formula; symmetry; theory; remark; theoretical bandgap [eV]; experiment
triclinic C22H28CoN2O10; P-1; HSE06; -; 3.18; -
monoclinic copper selenite; C2/m; HSE06; -; 3.13; CuSeO3 (phase not stated): band gap = 3.9 eV
rhombohedral Rb2PbZr3O8; R3m; HSE06; -; 4.86; -
orthorhombic NaIn2I3; Immm; r²SCAN+rVV10; -; 1.65; -
hexagonal Hf4PN3; P63/mmc; r2SCAN; -; 0.00; -
orthorhombic BaVN2; Cmce; r2SCAN; -; 0.33; -
orthorhombic Rb2LiCrS4; Fddd; HSE06; -; 1.03; -
tetragonal CsIrO4; I41/a; HSE06; -; 2.30; -
monoclinic CdPdBr5; C2/c; r²SCAN+rVV10; -; 0.00; -
trigonal NaTbSnCl6; P-31c; HSE06; 4f levels left out; 4.11; -
monoclinic CaCuF5; C2/c; r2SCAN; -; 1.42; -
Ag2HgSiTe3Se; Cm; HSE06; -; 0.93; -
monoclinic TlPaCl6; C2/m; HSE06; -; 3.93; -
Ca6AsP2I3; C2/m; r²SCAN+rVV10; -; 1.86; -
monoclinic Rb3Cd2O4; C2/m; HSE06; -; 0.20; -
orthorhombic K2MgCuH5; Cmc21; HSE06; -; 3.47; -
monoclinic K3PbS3; C2/m; r²SCAN+rVV10; -; 1.31; -
monoclinic C13H13Cl2NO; P21; HSE06; -; 4.72; -
Cs4MoF7; C2/m; HSE06; -; 3.92; -
monoclinic Ag4O3; C2/c; HSE06; -; 0.00; -
CaAgAs; P4/nmm; r2SCAN; -; 0.16; -
rhombohedral Li4Ho3SbSe8; R-3m; HSE06; 4f levels left out; 2.14; -
LaIr2GeP; P4/nmm; HSE06; -; 0.00; -
orthorhombic Sr4MnPdO8; Cmmm; r²SCAN+U; -; 0.00; -
monoclinic Ti2Rh2BiSb; Pm; HSE06; -; 1.35; -
cubic Cs3SbS3; P213; r²SCAN+rVV10; -; 2.96; -
tetragonal RhAu2Zn4; I4/mmm; r2SCAN; -; 0.00; -
monoclinic RbAuI2Cl2; P21/c; r²SCAN+rVV10; -; 1.27; -
CaMgAu4Sn2; R-3m; HSE06; -; 0.00; -
triclinic KCrAs2O7; P-1; HSE06; -; 4.88; -
orthorhombic ytterbium(II) bromide; Pnnm; HSE06; -; 3.18; -
orthorhombic NaLiTb2Se4; Imma; HSE06; 4f levels left out; 2.40; -